formula & space group & theory & result & measured \\
\hline
Ag8Cd16AuAl7O32 & No. 5 & r²SCAN & D_calc 6.47 g/cc; energy relative to competing phases 128 meV atom⁻¹; cohesive energy 3.96 eV per atom & - \\
LiCa2Cu2 & Cmmm & r2SCAN+rVV10 & D_calc 3.02 g/cc; energy relative to competing phases 26 meV atom⁻¹; cohesive energy 2.90 eV per atom; DOS(E_F) 0.53 per eV per atom & - \\
Y3GaO & No. 63 & r2SCAN+rVV10 & D_calc 5.61 g/cc; energy relative to competing phases 21 meV atom⁻¹; cohesive energy 5.40 eV per atom; DOS(E_F) 0.49 per eV per atom & - \\
SrCu2O4 & No. 88 & r2SCAN+rVV10 & D_calc 5.59 g/cc; energy relative to competing phases -98 meV atom⁻¹; cohesive energy 4.60 eV per atom & - \\
Y7V8WO32 & No. 82 & r2SCANh & D_calc 5.24 g/cc; energy relative to competing phases 83 meV atom⁻¹ & - \\
CoPSe & No. 61 & r2SCAN+rVV10 & D_calc 6.41 g/cc; energy relative to competing phases -54 meV atom⁻¹; cohesive energy 4.25 eV per atom & density 6.39 g/cm³ (pararammelsbergite type, 298 K, X-ray density) \\
Sr5LaO6 & No. 12 & r²SCAN & D_calc 5.44 g/cc; energy relative to competing phases 43 meV atom⁻¹; cohesive energy 5.45 eV per atom; DOS(E_F) 0.18 per eV per atom & - \\
Ge15TaTe8Se8 & No. 1 & r²SCAN & D_calc 5.88 g/cc; energy relative to competing phases 154 meV atom⁻¹; cohesive energy 3.32 eV per atom & - \\
Ir7MoN16 & No. 1 & r²SCAN & D_calc 12.45 g/cc; energy relative to competing phases 361 meV atom⁻¹; cohesive energy 5.20 eV per atom & - \\
α-MnMoO4 & - & r2SCAN+U & D_calc 4.14 g/cc; energy relative to competing phases 18 meV atom⁻¹ & density 4.05 g/cm³ \\
LaPtSi & No. 198 & r²SCAN & D_calc 8.94 g/cc; energy relative to competing phases -59 meV atom⁻¹; cohesive energy 6.00 eV per atom; DOS(E_F) 0.46 per eV per atom & - \\
Ti4AlSiN2 & No. 187 & r²SCAN & D_calc 4.50 g/cc; energy relative to competing phases 52 meV atom⁻¹; cohesive energy 5.87 eV per atom; DOS(E_F) 0.46 per eV per atom & - \\
AgHgO2 & C2/m & r²SCAN & D_calc 9.29 g/cc; energy relative to competing phases 26 meV atom⁻¹; cohesive energy 2.49 eV per atom; DOS(E_F) 0.11 per eV per atom & - \\
TlMo3S3 & No. 176 & r²SCAN & D_calc 6.54 g/cc; energy relative to competing phases -30 meV atom⁻¹; cohesive energy 4.64 eV per atom & - \\
wurtzite InN & - & r2SCAN+rVV10 & D_calc 6.92 g/cc; energy relative to competing phases -128 meV atom⁻¹; cohesive energy 3.87 eV per atom & density 6.88 g/cm³, cohesive energy 175.2 kcal/mol \\
WMn3Ni12 & Im-3m & r²SCAN & D_calc 9.67 g/cc; energy relative to competing phases 8 meV atom⁻¹; cohesive energy 4.75 eV per atom; DOS(E_F) 0.73 per eV per atom & - \\